{"compound": "tetragonal Au1 Nb5 Pd4", "space_group": "P4/mmm", "method": "r²SCAN", "hyperbolic spectral bandwidth Δ(ħω) [eV]": 0.00, "mean imaginary part of the interband dielectric function from 800 to 2500 nm": 50}
{"compound": "hexagonal Mo1 P2 Rh1", "space_group": "P63/mmc", "method": "r²SCAN", "hyperbolic spectral bandwidth Δ(ħω) [eV]": 0.00, "mean imaginary part of the interband dielectric function from 800 to 2500 nm": 16}
{"compound": "Mg8AgAu2", "space_group": "C2/m", "method": "r²SCAN", "hyperbolic spectral bandwidth Δ(ħω) [eV]": 0.00, "mean imaginary part of the interband dielectric function from 800 to 2500 nm": 58}
{"compound": "Mg8NiIn2", "space_group": "Immm", "method": "r²SCAN", "hyperbolic spectral bandwidth Δ(ħω) [eV]": 0.00, "mean imaginary part of the interband dielectric function from 800 to 2500 nm": 36}
{"compound": "Ca2ZnAl", "space_group": "P4/mmm", "method": "r²SCAN", "hyperbolic spectral bandwidth Δ(ħω) [eV]": 0.00, "mean imaginary part of the interband dielectric function from 800 to 2500 nm": 22}
{"compound": "rhombohedral Ca1 Pd9 Sr2", "space_group": "R-3m", "method": "r²SCAN", "hyperbolic spectral bandwidth Δ(ħω) [eV]": 0.00, "mean imaginary part of the interband dielectric function from 800 to 2500 nm": 37}
{"compound": "tetragonal As4 Pd1 Rh3 Sr2", "space_group": "P-4m2", "method": "r²SCAN", "hyperbolic spectral bandwidth Δ(ħω) [eV]": 0.00, "mean imaginary part of the interband dielectric function from 800 to 2500 nm": 33}
{"compound": "Mg6Pd2Au", "space_group": "P42/mnm", "method": "r²SCAN", "hyperbolic spectral bandwidth Δ(ħω) [eV]": 0.00, "mean imaginary part of the interband dielectric function from 800 to 2500 nm": 56}
{"compound": "monoclinic ordered AuIn0.5Al0.5", "space_group": "P21/m", "method": "r²SCAN", "hyperbolic spectral bandwidth Δ(ħω) [eV]": 0.00, "mean imaginary part of the interband dielectric function from 800 to 2500 nm": 55}
{"compound": "tetragonal B1 Cu2 Mg2 Pd4", "space_group": "I4/mmm", "method": "r²SCAN", "hyperbolic spectral bandwidth Δ(ħω) [eV]": 0.00, "mean imaginary part of the interband dielectric function from 800 to 2500 nm": 33}
{"compound": "orthorhombic La1 N2 Ta1", "space_group": "Pnma", "method": "r²SCAN", "hyperbolic spectral bandwidth Δ(ħω) [eV]": 0.00, "mean imaginary part of the interband dielectric function from 800 to 2500 nm": 28}
{"compound": "Sc3Te4", "space_group": "Cmmm", "method": "r²SCAN+rVV10", "hyperbolic spectral bandwidth Δ(ħω) [eV]": 0.00, "mean imaginary part of the interband dielectric function from 800 to 2500 nm": 1.7}
{"compound": "tetragonal Nb2 Rh2 Ti3", "space_group": "I4/mmm", "method": "r²SCAN", "hyperbolic spectral bandwidth Δ(ħω) [eV]": 0.00, "mean imaginary part of the interband dielectric function from 800 to 2500 nm": 62}
{"compound": "monoclinic La6 Pt1 S5", "space_group": "C2/m", "method": "r²SCAN+rVV10", "hyperbolic spectral bandwidth Δ(ħω) [eV]": 0.00, "mean imaginary part of the interband dielectric function from 800 to 2500 nm": 32}
{"compound": "tetragonal Ca1 P1 Rh2 Si1", "space_group": "I4mm", "method": "r²SCAN", "hyperbolic spectral bandwidth Δ(ħω) [eV]": 0.00, "mean imaginary part of the interband dielectric function from 800 to 2500 nm": 27}
{"compound": "monoclinic Sc5 Se6", "space_group": "C2/m", "method": "r²SCAN", "hyperbolic spectral bandwidth Δ(ħω) [eV]": 0.00, "mean imaginary part of the interband dielectric function from 800 to 2500 nm": 8.7}
{"compound": "tetragonal Al4 Ca2 Pd3 Si1", "space_group": "P-4m2", "method": "r²SCAN", "hyperbolic spectral bandwidth Δ(ħω) [eV]": 0.00, "mean imaginary part of the interband dielectric function from 800 to 2500 nm": 40}
{"compound": "monoclinic Cu3 Sn4", "space_group": "C2/m", "method": "r²SCAN", "hyperbolic spectral bandwidth Δ(ħω) [eV]": 0.00, "mean imaginary part of the interband dielectric function from 800 to 2500 nm": 68}
{"compound": "rhombohedral Ba2 Rh3 Sn1", "space_group": "R-3m", "method": "r²SCAN", "hyperbolic spectral bandwidth Δ(ħω) [eV]": 0.00, "mean imaginary part of the interband dielectric function from 800 to 2500 nm": 27}
{"compound": "monoclinic Ba3 Pt2 Zn4", "space_group": "C2/m", "method": "r²SCAN", "hyperbolic spectral bandwidth Δ(ħω) [eV]": 0.00, "mean imaginary part of the interband dielectric function from 800 to 2500 nm": 26}
{"compound": "tetragonal Au1 Hf1 N1 Zr2", "space_group": "P4/mmm", "method": "r²SCAN", "hyperbolic spectral bandwidth Δ(ħω) [eV]": 0.00, "mean imaginary part of the interband dielectric function from 800 to 2500 nm": 19}
{"compound": "rhombohedral Al1 Ca2 Pd1", "space_group": "R3m", "method": "r²SCAN+rVV10", "hyperbolic spectral bandwidth Δ(ħω) [eV]": 0.00, "mean imaginary part of the interband dielectric function from 800 to 2500 nm": 18}
{"compound": "YRh2Ge2", "space_group": "P4/nmm", "method": "r²SCAN", "hyperbolic spectral bandwidth Δ(ħω) [eV]": 0.00, "mean imaginary part of the interband dielectric function from 800 to 2500 nm": 39}
{"compound": "tetragonal Cu1 Sc1 Zr2", "space_group": "I4/mmm", "method": "r²SCAN", "hyperbolic spectral bandwidth Δ(ħω) [eV]": 0.00, "mean imaginary part of the interband dielectric function from 800 to 2500 nm": 52}